Simulation summary

[HSE06 on r2SCAN geometries] a-InGaZnO4 obtained at a quenching rate of 270 K ps⁻¹, O atom (bonded to 3 In at 2.00 to 2.10 Å), defect-free, quenched sample 3 (remark: such values missed their lab check; a learned potential made the glass): ¹⁷O C_Q = 6.40 MHz